Computed values

DFT-PBE predicts that trigonal Hg3Se2Te (P-3m1) (at the lattice parameters of Pb3Se2Te) has a density of states within about 0.2 eV of the Fermi level of 0.678 states/eV per atom.
DFT-PBEsol gives cubic MoCoSi (F-43m) a density of states within about 0.2 eV of the Fermi level of 1.349 states/eV per atom, a mean Fermi velocity of 1.867 10⁵ m/s, a spin polarisation near the Fermi level of 32.12 %, a shear modulus (Hill average) of 89.30 GPa, a Young's modulus (Hill average) of 236.3 GPa and an elastic constant C11 of 341.3 GPa.
DFT-PBEsol predicts that Mg2MoN2Br (P-6m2) (remark: doubtful) has a density of states within about 0.2 eV of the Fermi level of 0.370 states/eV per atom.
DFT (LDA) predicts that monoclinic WMo4As4P (Cm) (+2.4% biaxial (001) strain at constant perpendicular cell length) has a density of states within about 0.2 eV of the Fermi level of 0.486 states/eV per atom, an energy relative to the unstrained cell of 28.89 meV/atom and a mean in-plane stress, positive in tension of 11.58 GPa.
DFT-PBE gives a 2D sheet of NbSSe (at the lattice parameters of MoSSe) a density of states within about 0.2 eV of the Fermi level of 0.908 states/eV per atom.
DFT-r2SCAN predicts that V2CGe MAX phase has a density of states within about 0.2 eV of the Fermi level of 0.599 states/eV per atom.
DFT-r2SCAN gives cubic In2O (Pn-3m) (at the lattice parameters of Hg2O) a density of states within about 0.2 eV of the Fermi level of 0.470 states/eV per atom.
DFT-PBE predicts that YAuCu4 (F-43m) (+4.5% biaxial strain in the (001) plane, other dimensions held) has a density of states within about 0.2 eV of the Fermi level of 0.576 states/eV per atom, an energy relative to the unstrained cell of 40.46 meV/atom and a mean in-plane stress, positive in tension of 8.765 GPa.
DFT-PBE gives hcp Ru a density of states within about 0.2 eV of the Fermi level of 0.844 states/eV per atom.
DFT-PBE gives Ti2CGe MAX phase (P63/mmc) a density of states within about 0.2 eV of the Fermi level of 0.421 states/eV per atom.
PBE+SOC predicts that hexagonal AgBSi (P63/mmc) has a density of states within about 0.2 eV of the Fermi level of 0.146 states/eV per atom.
DFT-PBEsol predicts that cubic MnZn (Pm-3m) has a density of states within about 0.2 eV of the Fermi level of 0.514 states/eV per atom, a mean Fermi velocity of 2.812 10⁵ m/s and a largest spin moment on one atom of 2.787 μB. In experiments on Mn0.50Zn0.50 (alloy, β1, CsCl type, Pm-3m), the ordered moment is 3.4 μB (for Mn, canted, total Mn moment, neutron diffraction).